Q: What does r2SCAN give for TaWSi4 (P4/mmm)?
A: The formation energy is -0.35 eV/atom.

Q: What does PBE give for Mo2CGe (P-6m2, hexagonal)?
A: The formation energy is -0.01 eV/atom.

Q: What does LDA give for ordered Al0.75Ga0.25P (P-43m, cubic)?
A: The formation energy is -0.55 eV/atom.

Task: estimate the PET-OMat-S (machine-learned potential) result for Al3P2As (P3m1, trigonal).
Answer: formation energy -0.57 eV/atom

Task: estimate the PBEsol result for CsCl-type LiAg (Pm-3m).
Answer: formation energy -0.18 eV/atom

Q: What does PBE give for Ti2CAl MAX phase (P6_3/mmc, hexagonal) (remark: doubtful: it includes the strain energy of another functional's geometry)?
A: The formation energy is -0.75 eV/atom.

Task: estimate the LDA result for Mo2NP (P-6m2, hexagonal).
Answer: formation energy -0.63 eV/atom

Task: estimate the r2SCAN result for WCo2Ag (P4/mmm).
Answer: formation energy 0.65 eV/atom

Q: What does PBE give for LaAuGe (P63mc)?
A: The formation energy is -0.90 eV/atom.

Q: What does MACE-MPA-0 (machine-learned potential) give for Mg3N (P6322)?
A: The formation energy is -0.28 eV/atom.

Q: What does LDA give for CsCl-type CaTl (Pm-3m, cubic)?
A: The formation energy is -0.57 eV/atom.
Experimentally, it has a formation enthalpy of -163.2 kJ/mol.

Task: estimate the PET-OMat-S (machine-learned potential) result for RuIrCuAl (P4mm, tetragonal).
Answer: formation energy -0.19 eV/atom

Task: estimate the r2SCAN result for lithium cyanamide (Li2CN2) (I4/mmm, tetragonal).
Answer: formation energy -0.84 eV/atom

Q: What does PBEsol give for AgCuI2 (I4/mcm)?
A: The formation energy is 0.09 eV/atom.

Task: estimate the PBEsol result for Al6PN5 (P31m, trigonal).
Answer: formation energy -1.25 eV/atom

Task: estimate the PET-OMAD-S (machine-learned potential) result for TaTiWC3 (I4mm).
Answer: formation energy -0.55 eV/atom

Q: What does LDA give for defect chalcopyrite HgAl2Te4?
A: The formation energy is -0.36 eV/atom.

Task: estimate the LDA result for Lu2VPO8 (I-4m2, tetragonal).
Answer: formation energy -3.31 eV/atom

Task: estimate the SevenNet-l3i5+D3(BJ) (machine-learned potential) result for potassium azide (KN3) (R-3m, rhombohedral).
Answer: formation energy -0.29 eV/atom
When KN3 (I4/mcm) is measured, the formation enthalpy is -0.33 kcal/mol.

Q: What does PET-OMAD-S (machine-learned potential) give for Mg4Te3Se (Cm)?
A: The formation energy is -0.91 eV/atom.

Task: estimate the PET-OMAD-S (machine-learned potential) result for ordered Cd0.5Hg0.5Se (P3m1, trigonal).
Answer: formation energy -0.38 eV/atom

Task: estimate the PET-OMAD-S (machine-learned potential) result for β′-AuZn.
Answer: formation energy -0.23 eV/atom
Measurements on it find a formation enthalpy of -46.1 kJ/mol, or -0.239 eV/atom (298 K).

Task: estimate the r2SCAN result for θ-tantalum nitride (P-6m2, hexagonal).
Answer: formation energy -1.33 eV/atom
Experiment gives TaN (phase not stated) a formation enthalpy of -252.4 kJ/mol, or -1.308 eV/atom (298 K).

Task: estimate the PBEsol result for NiCu2Hg (P4/mmm).
Answer: formation energy 0.08 eV/atom